Computed values

crystal & space group & case & method & remark & result \\
\hline
Zr$_2$VFe$_3$ & #166 & tungsten-for-zirconium substitution (W$_{Zr}$), 1/8 substitution & r²SCAN & doubtful & mean density of states in a window of roughly ±0.4 eV centred on E$_F$ 0.772 states/eV per atom; near-E$_F$ spin polarization 18.44 %; total spin magnetic moment of the cell 17.82 μB; maximum local spin moment 2.453 μB \\
GaAlIn4P3Sb3 & Pmm2, No. 25 & - & GGA-PBEsol & - & mean density of states in a window of roughly ±0.4 eV centred on E$_F$ 0.028 states/eV per atom; G$_{Hill}$ 28.85 GPa; VRH-averaged elastic modulus E 73.96 GPa; Γ-point frequency of the computational cell's topmost phonon branch 393.9 cm-1; enthalpy of mixing ΔH$_{mix}$ from the Pmm2 end members GaAl$_5$P$_3$Sb$_3$ and GaIn$_5$P$_3$Sb$_3$ -4.706 meV per atom; Hill-averaged Poisson ratio 0.282 \\
Ni$_3$Cu$_3$S$_8$ & #166 & - & HSE & - & mean density of states in a window of roughly ±0.4 eV centred on E$_F$ 0.461 states/eV per atom \\
A15 triniobium germanide & - & vanadium-for-germanium substitution, 1/8 substitution & r²SCAN & - & mean density of states in a window of roughly ±0.4 eV centred on E$_F$ 0.951 states/eV per atom \\
Ti$_6$Ir$_7$Al$_{16}$ & #225 & neutral vacancy on the titanium sublattice (VTi), supercell of 29 atoms & HISS+SOC & - & mean density of states in a window of roughly ±0.4 eV centred on E$_F$ 0.321 states/eV per atom \\
CaZn4Al2 & I4/mmm & neutral N interstitial, 28-atom cell & r²SCAN & - & mean density of states in a window of roughly ±0.4 eV centred on E$_F$ 0.312 states/eV per atom \\
MgYCu & P-62m & Lu substituting for Y, 16.7% Lu & r²SCAN & - & mean density of states in a window of roughly ±0.4 eV centred on E$_F$ 0.764 states/eV per atom \\
Zr4SnSe5Te5 & P3m1 & - & r²SCAN & - & mean density of states in a window of roughly ±0.4 eV centred on E$_F$ 0.202 states/eV per atom \\
MgLa$_2$MoO$_6$ & #148 & neutral magnesium on the lanthanum site (MgLa), supercell of 30 atoms & r2SCAN+D3(BJ)-ATM & - & mean density of states in a window of roughly ±0.4 eV centred on E$_F$ 0.228 states/eV per atom; near-E$_F$ spin polarization 99.89 %; total spin magnetic moment of the cell 5 μB; maximum local spin moment 1.013 μB \\
Cd$_4$SnSe$_5$ & #12 & bismuth-for-cadmium substitution (BiCd) (site 1 of 2), 1/12 substitution & HSE & - & mean density of states in a window of roughly ±0.4 eV centred on E$_F$ 0.083 states/eV per atom \\
W$_2$B$_3$ & #44 & - & vdW-DF2 & - & mean density of states in a window of roughly ±0.4 eV centred on E$_F$ 0.274 states/eV per atom \\
Hf$_3$GaC & #63 & neutral hafnium on the gallium site (HfGa), supercell of 30 atoms & HSE & - & mean density of states in a window of roughly ±0.4 eV centred on E$_F$ 0.410 states/eV per atom \\
Sc$_4$InSnC$_2$ & #187 & niobium-for-scandium substitution (NbSc) (site 1 of 2), 1/16 substitution & r2SCAN+D3(BJ)-ATM+SOC & - & mean density of states in a window of roughly ±0.4 eV centred on E$_F$ 0.399 states/eV per atom \\
1T-VS2 & P-3m1 & Te substituting for V, 1 in 9 & rVV10 & - & mean density of states in a window of roughly ±0.4 eV centred on E$_F$ 0.554 states/eV per atom; near-E$_F$ spin polarization 16.16 %; total spin magnetic moment of the cell 1.964 μB; maximum local spin moment 0.671 μB \\
AuAg15In4 & P4/mmm & Si substituting for In (site 2 of 2), 1 in 8 & r2SCAN+D3(BJ)-ATM+SOC & - & mean density of states in a window of roughly ±0.4 eV centred on E$_F$ 0.291 states/eV per atom \\
Mg$_3$AuZn$_8$ & #8 & neutral vacancy on the magnesium sublattice (VMg) (next to 3 Au, 1 Mg and 12 Zn), supercell of 36 atoms & HSE & - & mean density of states in a window of roughly ±0.4 eV centred on E$_F$ 0.215 states/eV per atom \\